formula  symmetry  functional  remark  mixing enthalpy with respect to I4/mmm HfVSn and I4/mmm ZrVSn [meV per atom]
orthorhombic HfZr₃V₄Sn₄ intermetallic  Amm2  AM05  doubtful: it includes the strain energy of another functional's geometry  -0.125